Computed values

Calculations on Ba2Mg2MnF10 in C2/m with r²SCAN+U yield a mean atomic volume of 13.8 Å3/atom.